Calculated properties

PET-MAD-S 1.6 (machine-learned potential) predicts that AlGaNa2O4 (I-4) has a lowest optical phonon at the zone centre (negative if imaginary) of 145.6 cm⁻¹, a mean lattice thermal conductivity at 300 K of 6.352 W/(m K), a lattice thermal conductivity across the c axis at 300 K of 6.654 W/(m K), a lattice thermal conductivity along the c axis at 300 K of 5.747 W/(m K) and a mean lattice thermal conductivity at 300 K with a single isotope of each element of 6.363 W/(m K).
GGA-PBEsol gives MgSrGe (Pnma) (remark: without LO-TO splitting) a highest zone-center phonon of 248 cm-1.